{"formula": "Sc5ZrPd6", "sg": "#71", "xc": "r²SCAN", "energy of formation [eV/atom]": -0.85}
{"formula": "RbTlAl2Cl8", "sg": "R-3", "xc": "r²SCAN+rVV10", "energy of formation [eV/atom]": -1.90}
{"formula": "La6SbAs3Te2", "sg": "C2/m", "xc": "r²SCAN+rVV10", "energy of formation [eV/atom]": -1.84}
{"formula": "C41H35FeNP2", "sg": "#1", "xc": "r²SCAN+rVV10", "energy of formation [eV/atom]": 0.04}
{"formula": "double perovskite Cs2NaHoCl6", "xc": "r²SCAN+rVV10", "energy of formation [eV/atom]": -2.55}
{"formula": "Fr4H2S", "sg": "I-42d", "xc": "r²SCAN+rVV10", "energy of formation [eV/atom]": -0.62}
{"formula": "HfTa3B4", "sg": "Pmm2", "xc": "r²SCAN", "energy of formation [eV/atom]": -0.86}
{"formula": "Ca3Fe2Ge7", "sg": "#65", "xc": "r²SCAN", "energy of formation [eV/atom]": -0.29}
{"formula": "ScSnO2", "sg": "R-3m", "xc": "r²SCAN", "energy of formation [eV/atom]": -2.64}
{"formula": "C9H8AgN5O3S2", "sg": "#4", "xc": "r²SCAN+rVV10", "energy of formation [eV/atom]": -0.03}
{"formula": "K4Sm3BiS8", "sg": "#166", "xc": "r²SCAN+rVV10", "energy of formation [eV/atom]": -1.87}
{"formula": "Ba3CeZrS6", "sg": "#167", "xc": "r²SCAN+rVV10", "energy of formation [eV/atom]": -2.37}